Simulation summary

ωB97X-D3(BJ) run on gaseous TiF3(NMe2)⁺, doublet, cation of: (dimethylamido)trifluorotitanium finished: Ti-F distance (center to ligand) = 1.719 Å, Ti-N distance = 2.044 Å, smallest F-Ti-F angle = 113 degrees, largest F-Ti-F angle = 115 degrees, smallest F-Ti-N angle = 103 degrees, largest F-Ti-N angle = 105 degrees
ωB97X-D3(BJ) run on gaseous TiF4⁻, doublet, anion of: titanium tetrafluoride finished: Ti-F distance (center to ligand) = 1.865 Å, smallest F-Ti-F angle = 103 degrees, largest F-Ti-F angle = 123 degrees
ωB97X-D3(BJ) run on gaseous TiF3(OH)⁺, doublet, cation of: trifluoro(hydroxo)titanium finished: Ti-F distance (center to ligand) = 1.704 Å, Ti-O distance = 2.107 Å, F-Ti-F angle = 114 degrees, smallest F-Ti-O angle = 102 degrees, largest F-Ti-O angle = 108 degrees
ωB97X-D3(BJ) run on gaseous TiF2Cl, name: chlorodifluorotitanium finished: Ti-F distance (center to ligand) = 1.770 Å, Ti-Cl distance = 2.211 Å, smallest Cl-Ti-F angle = 119 degrees, largest Cl-Ti-F angle = 120 degrees, F-Ti-F angle = 121 degrees
ωB97X-D3(BJ) run on gas-phase ligand-exchange reaction TiF₄ + SiH₂Cl₂ → TiHF₃ + SiHCl₂F finished: Ti-F distance (reacting bond in the first reactant) = 1.74 Å, Ti-F Mayer bond order (reacting bond in the first reactant) = 0.98, Hirshfeld charge on the Ti in the first reactant = 0.84 e, Si-H distance (reacting bond in the second reactant) = 1.47 Å, Si-H Mayer bond order (reacting bond in the second reactant) = 0.94, Hirshfeld charge on the Si in the second reactant = 0.35 e
ωB97X-D3(BJ) run on gas-phase TiF₄ + CH₃ → TiF₃ + CH₃F abstraction transition state, doublet reaction channel finished: Ti-F distance (breaking bond) = 1.85 Å, Ti-F Mayer bond order (breaking bond) = 0.61, C-F distance (forming bond) = 1.89 Å, C-F Mayer bond order (forming bond) = 0.27
PBE0-D3(BJ) run on gaseous TiF3(OH) finished: Ti-F distance (centre to ligand) = 1.750 Å, Ti-O distance (centre to ligand) = 1.766 Å, intrinsic atomic orbital charge on the central Ti = 1.74 e, Bader charge on the central Ti = 2.45 e
ωB97X-D3(BJ) run on gas-phase reaction TiF₄ + HCOOH → Ti(HCOO)F₃ + HF finished: Ti-F distance (reacting bond in the first reactant) = 1.74 Å, Ti-F Mayer bond order (reacting bond in the first reactant) = 0.98, Hirshfeld charge on the Ti in the first reactant = 0.84 e, H-O distance (reacting bond in the second reactant) = 0.97 Å, H-O Mayer bond order (reacting bond in the second reactant) = 0.95
ωB97X-D3(BJ) run on the transition state of the gas-phase protolysis TiF4 + (CH3)3CNH2 → Ti((CH3)3CNH)F3 + HF, singlet path finished: Ti-F distance (breaking bond) = 2.41 Å, Ti-F Mayer bond order (breaking bond) = 0.30, H-N distance (breaking bond) = 1.55 Å, H-N Mayer bond order (breaking bond) = 0.18, Ti-N distance (forming bond) = 1.94 Å, Ti-N Mayer bond order (forming bond) = 0.93
ωB97X-D3(BJ) run on first-order saddle point on the gas-phase protolysis pathway from TiF₄ + HI to TiF₃I + HF, on the singlet potential energy surface finished: Ti-F distance (breaking bond) = 1.95 Å, Ti-F Mayer bond order (breaking bond) = 0.53, H-I distance (breaking bond) = 1.82 Å, H-I Mayer bond order (breaking bond) = 0.57, Ti-I distance (forming bond) = 2.90 Å, Ti-I Mayer bond order (forming bond) = 0.58
ωB97X-D3(BJ) run on intermediate in the gas-phase ligand metathesis TiF₄ + AlH₃ → TiHF₃ + AlH₂F, singlet, with both the reactant and the product bonds finished: Ti-F distance (bond that the reaction breaks) = 2.02 Å, Ti-F Mayer bond order (bond that the reaction breaks) = 0.37, Al-H distance (bond that the reaction breaks) = 1.74 Å, Al-H Mayer bond order (bond that the reaction breaks) = 0.41, Ti-H distance (bond that the reaction forms) = 1.82 Å, Ti-H Mayer bond order (bond that the reaction forms) = 0.56
PBE0-D3(BJ) run on gaseous TiF(OMe)3 finished: Ti-F distance (centre to ligand) = 1.785 Å, Ti-O distance (centre to ligand) = 1.775 Å, intrinsic atomic orbital charge on the central Ti = 1.56 e, Bader charge on the central Ti = 2.35 e
ωB97X-D3(BJ) run on intermediate in the gas-phase ligand metathesis TiF₄ + Al(C₂H₅)₃ → Ti(C₂H₅)F₃ + Al(C₂H₅)₂F, singlet, with both the reactant and the product bonds finished: Ti-F distance (bond that the reaction breaks) = 2.04 Å, Ti-F Mayer bond order (bond that the reaction breaks) = 0.37, Al-C distance (bond that the reaction breaks) = 2.23 Å, Al-C Mayer bond order (bond that the reaction breaks) = 0.36, Ti-C distance (bond that the reaction forms) = 2.21 Å, Ti-C Mayer bond order (bond that the reaction forms) = 0.76
ωB97X-D3(BJ) run on pre-reactive complex for the protonolysis reaction TiF₄ + H₂O₂ → Ti(OOH)F₃ + HF in the gas phase, singlet state finished: Ti-F distance (bond that the reaction breaks) = 1.78 Å, Ti-F Mayer bond order (bond that the reaction breaks) = 0.85, H-O distance (bond that the reaction breaks) = 0.98 Å, H-O Mayer bond order (bond that the reaction breaks) = 0.95, Ti-O distance (bond that the reaction forms) = 2.33 Å, Ti-O Mayer bond order (bond that the reaction forms) = 0.29
ωB97X-D3(BJ) run on intermediate in the gas-phase ligand metathesis TiF₄ + AlI₃ → TiF₃I + AlFI₂, singlet, with both the reactant and the product bonds finished: Ti-F distance (bond that the reaction breaks) = 2.10 Å, Ti-F Mayer bond order (bond that the reaction breaks) = 0.33, Al-I distance (bond that the reaction breaks) = 2.52 Å, Al-I Mayer bond order (bond that the reaction breaks) = 0.88, Ti-I distance (bond that the reaction forms) = 2.96 Å, Ti-I Mayer bond order (bond that the reaction forms) = 0.51
ωB97X-D3(BJ) run on gaseous TiF⁻, triplet, anion of: titanium monofluoride finished: Ti-F distance = 1.871 Å
PBE0-D3(BJ) run on gaseous TiF(OH)3 finished: Ti-F distance (centre to ligand) = 1.770 Å, Ti-O distance (centre to ligand) = 1.790 Å, intrinsic atomic orbital charge on the central Ti = 1.63 e, Bader charge on the central Ti = 2.39 e
ωB97X-D3(BJ) run on protonolysis channel of the gas-phase TiF₄ + (CH₃)₃CNH₂ reaction leading to Ti((CH₃)₃CNH)F₃ + HF finished: Ti-F distance (reacting bond in the first reactant) = 1.74 Å, Ti-F Mayer bond order (reacting bond in the first reactant) = 0.98, Hirshfeld charge on the Ti in the first reactant = 0.84 e, H-N distance (reacting bond in the second reactant) = 1.02 Å, H-N Mayer bond order (reacting bond in the second reactant) = 0.99
PBE0-D3(BJ) run on gaseous TiF(NMe2)3 finished: Ti-F distance (centre to ligand) = 1.807 Å, Ti-N distance (centre to ligand) = 1.881 Å, intrinsic atomic orbital charge on the central Ti = 1.41 e, Bader charge on the central Ti = 2.17 e
PBE0-D3(BJ) run on gaseous TiF4 finished: Ti-F distance (centre to ligand) = 1.741 Å, intrinsic atomic orbital charge on the central Ti = 1.79 e, Bader charge on the central Ti = 2.48 e
ωB97X-D3(BJ) run on the transition state of the gas-phase ligand exchange TiF4 + SiH(CH3)3 → TiHF3 + SiF(CH3)3, singlet path finished: Ti-F distance (breaking bond) = 1.96 Å, Ti-F Mayer bond order (breaking bond) = 0.46, Si-H distance (breaking bond) = 1.73 Å, Si-H Mayer bond order (breaking bond) = 0.38, Ti-H distance (forming bond) = 1.76 Å, Ti-H Mayer bond order (forming bond) = 0.57